DFT results

MoS₂, P_S in a sheet, x_P = 7.14% by DFT-PBE (remark: doubtful: the moment doesn't fit the electron count, so bands are partly filled on this k-mesh) → total spin magnetic moment of the cell 0.775 Bohr magnetons, maximum local spin moment 0.089 Bohr magnetons
ScGa₃Al₂N₆ (P3m1, No. 156), Sn_Al (site 2 of 2), x_Sn = 25% by DFT-PBE (remark: doubtful: the moment doesn't fit the electron count, so bands are partly filled on this k-mesh) → total spin magnetic moment of the cell 0.625 Bohr magnetons, maximum local spin moment 0.128 Bohr magnetons
(110) Cs₂PtH₃F₃ surface (Fmm2, No. 42), film thickness 9.3 Å by DFT-HSE06 → electron affinity χ 2.42 eV
Ga₂AlAs₃ (Cm, No. 8), As_Ga[0], supercell size: 30 atoms, reference: pure elements by DFT (LDA) (remark: doubtful: it includes the strain energy of another functional's geometry) → formation enthalpy 1.63 eV